Computed values

PET-OMat-S (machine-learned potential) gives YPtAl (P-62m) a volume of 19.9 Å³ per atom.